compound & space group & system & theory & remark & result & experimental value \\
\hline
CuGa$_{4}$Ni$_{2}$ & I4/mmm & - & SevenNet-l3i5 (machine-learned potential) & without LO-TO splitting & highest-frequency Γ mode without LO–TO splitting 259 cm^-1 & - \\
Ni$_{2}$SiZr$_{2}$ & Immm & - & r2SCAN & - & electron-phonon coupling strength λ 0.708; 300 K electron mean free path 2.705 nm & - \\
AlCdY$_{4}$Zn$_{2}$ & R$\bar{3}$m & - & PET-OMAD-S (machine-learned potential) & - & C$_{44}$ 24.76 GPa; VRH Poisson's ratio 0.288; longitudinal wave velocity of the polycrystalline aggregate 4.156 km/s; aggregate shear-wave velocity V$_{S}$ 2.268 km/s; elastic Debye temperature θ$_{D}$ 264.8 K & - \\
O$_{2}$Ti & C2/m & on the lattice of ZrO2 & r2SCAN & - & lowest Γ-point phonon frequency excluding acoustic modes (imaginary reported as negative) -301.3 cm^-1; ⟨ε$_{∞}$⟩ 5.641; mean long-wavelength refractive index 2.375 & unstrained O2Ti (anatase, I41/amd): refractive index = 2.52 (powder, pigment); unstrained O2Ti (rutile, P42/mnm): electronic permittivity = 7 (single crystal, direction not clearly stated) \\